Q: What does r²SCAN+rVV10 give for a top Zr atom (originally bonded to 6 F; already out on the surface, 6.4 Å from its lattice site) carrying 2 hfac (the surface has 2 F fewer) on fluorinated monoclinic ZrO2(-111), with 18.0 F per nm² (in a rebuilt form of the surface, 1.33 nm² cell) (remark: crowded by its periodic images; the surface has many rebuilt forms, and lower ones may exist; the surface is metastable, as it has a lower form)?
A: The Bader partial charge on the zirconium atom is 2.81 e, the Q_Bader(ligands, total) is -1.22 e, the displacement of the Zr atom away from the surface is -0.17 Å, the bond length from the Zr atom to its nearest bonded surface atom is 2.08 Å and the number of surface atoms still bonded to the Zr atom is 3.